* AuSbTe (C2/c): PBEsol (remark: doubtful: two programs disagree under PBEsol) average volume per atom 26 Å³/atom
* LuTi2InC (P4/mmm): PBEsol average volume per atom 17 Å³/atom
* Li2GeSSe2 (Imm2): PET-MAD-S 1.6 (machine-learned potential) average volume per atom 22 Å³/atom
* ZrTiSnS6 (Cm): BEEF-vdW average volume per atom 24 Å³/atom
* francium silver chloride (Fr2Ag3Cl5) (C2/m): PBEsol average volume per atom 29 Å³/atom
* hafnium gallium antimonide (Hf2GaSb3) (P-4m2): PET-OMAD-S (machine-learned potential) average volume per atom 22 Å³/atom
* intermetallic Nb2CoIr (P4/mmm): MACE-MPA-0 (machine-learned potential) average volume per atom 15 Å³/atom
* stannite Cu2CdSiTe4 (I-42m): r2SCAN+D3(BJ)-ATM average volume per atom 28 Å³/atom
* PbHg3Te4 (P-43m): SG4 average volume per atom 38 Å³/atom
* gold aluminum sulfide (AuAlS2) (R-3m): HSE06 average volume per atom 19 Å³/atom
* vanadium indium fluoride (VInF3) (Pm-3m): PBEsol+U average volume per atom 15 Å³/atom
* strontium gallium aluminum sulfide (SrGaAlS4) (P4/nbm): HSE06 average volume per atom 24 Å³/atom
* ZnGePAs (Cc): MS-PBEl average volume per atom 21 Å³/atom
* MoTa3Ge2C2 (P3m1): r2SCAN average volume per atom 14 Å³/atom
* BaCuInSn2 (Imm2): r2SCAN+SOC average volume per atom 27 Å³/atom
* WPt2Cu (Cmmm): HISS average volume per atom 14 Å³/atom